hydroxylated (1̄11) surface of monoclinic ZrO₂ with 4.5 bridging OH groups per nm², surface Zr atom (bonded to 6 O, and to C of the adsorbate; 1.2 Å below the adsorbate-free surface's top heavy atom) beside intact adsorbed MgCp2, surface concentration Γ = 0.75 nm⁻²
functional: r2SCAN ΔSCF on r2SCAN+rVV10 geometries
remark: its lab check passed, but had no case like this; partly dissociated, with a bond stretched by over 18%; a bond of the surface opens; less sure, as electrons probably drifted into a level that the hole pulls down; less sure for a transition metal in a compound
Zr 3d5/2 chemical shift referenced to the substrate's own Zr 3d5/2 line: 0.10 eV
Zr 3d5/2 final-state shift vs. the substrate line: -0.16 eV